DFT results

Ta<sub>3</sub>W<sub>2</sub>(112) slab (space group I4/mmm) by r2SCAN+rVV10 => γ<sub>surf</sub> 3.50 J/m2
ZnInAlTe4 (space group I-4) by DFT (r2SCAN) => volume 32.9 Å³ per atom
M'-YTaO4 (space group P2/c) by strained cells' stresses (r2SCAN) => longitudinal modulus M passed to AMSET 257 GPa
MnCo<sub>8</sub> (space group I4/mmm) by DFT (r2SCAN) => second-highest principal plasma energy divided by the highest 0.93, solar absorptance α<sub>s</sub> (flat surface) 33 %, daylight transmittance at a film thickness of 10 nm 21 %, localised surface plasmon Q factor (−ε<sub>1</sub>/ε<sub>2</sub>) for 250 nm light 0.79, reflectance at 250 nm 55 %, reflectance contrast between polarisations at 250 nm 1 points
tungsten digermanide (WGe<sub>2</sub>) (space group I4/mmm) by DFT (r2SCAN) => total magnetic moment per atom 0.00 μB/atom
MgZr<sub>4</sub>O<sub>9</sub> (space group C2/m) by DFT (r2SCAN) => modulus of rigidity 75 GPa, modulus of elasticity in tension 197 GPa
La3CoZn (space group P21/m), (102) surface by DFT (r2SCAN) => γ<sub>surf</sub> 0.80 J/m2
HgBeSe<sub>2</sub> (space group I-42d) by DD-r2SCANH with spin-orbit coupling => calculated band gap E<sub>g</sub> 1.95 eV
La<sub>5</sub>Pb<sub>3</sub>P (space group P6<sub>3</sub>/mcm) by DFT (r2SCAN) => volume 32.9 Å³ per atom
Mn7(PO4)6 (space group P-1) by r2SCAN+U with the gap of HSE06, with independent particles => thin-film extinction coefficient (k) at λ = 365 nm 0.26, n<sub>film</sub>(365 nm) 1.88
Hg<sub>2</sub>SnGeAs<sub>4</sub> (space group I-4) by r2SCAN+rVV10 => volume 26.5 Å³ per atom
LaIn<sub>4</sub> (space group Cmmm) by DFT (r2SCAN) => total magnetic moment per atom 0.00 μB/atom